{"formula": "BaO2(001) with a Ga(001) overlayer", "xc": "r2SCAN+rVV10", "remark": "this method failed a lab check: work of separation", "separation work [J/m2]": 2.75}
{"formula": "P63/mmc Hf3Al3C5(0001) on Fm-3m PtIn2(111)", "xc": "r2SCAN+rVV10", "separation work [J/m2]": 2.02, "minimum atom–atom distance between film and substrate [angstrom]": 2.62, "Φ(Hf3Al3C5) − Φ(PtIn2) [eV]": -1.49}